DFT results

We ran DFT (PBE) on the (11-20) surface of MnZnOTe [P3m1] (t<sub>film</sub> = 5.9 Å) and found that its surface energy is -0.02 J/m².